Computed values

compound & system & theory & remark & F 1s binding energy (referenced to the vacuum level of the adsorbate-free surface, calibrated to one measured line) [eV] \\
\hline
bare β-Si3N4(0001) & F atom (bonded to S; one of 5 alike) of intact adsorbed SF6, coverage 0.67 per nm² & HSE06 ΔSCF on r2SCAN+rVV10 geometries & its lab check passed, but had no case like this; the surface is metastable, as it has a lower form; at best metastable, as a reacted form is lower; less sure, as electrons probably drifted into a level that the hole pulls down & 694.56 \\